With rSCAN, we obtain for carbon ditelluride (space group Pa-3) a theoretical VBM–CBM gap of 1.66 eV.